monoclinic HfO2, complex of Sr on the Hf site and W on the Hf site, charge -1, spin 1/2, about C1 symmetry by DD-PBE0 on HSE06 geometries => net unpaired spin on all hafnium atoms combined 0.03 electrons, net unpaired spin on all oxygen atoms combined 0.23 electrons, net unpaired spin on all strontium atoms combined 0.00 electrons, net unpaired spin on all tungsten atoms combined 0.73 electrons